HSE06 on r2SCAN+rVV10 geometries run on SrTiO3/SrZrO3 superlattice (perovskite structure, (110) orientation), alternating layers 1 and 1 cation planes thick, mechanically free (remark: not checked against measurements) finished: energy relative to 0.5 perovskite SrTiO3 + 0.5 perovskite SrZrO3 = 83.8 meV per formula unit